* Sr2MgOsO6 (I4/m): r2SCAN, for the best-conducting or the mean polarisation lowest plasmon excitation energy (polarization-averaged or polarized along the best-conducting direction) 0.96 eV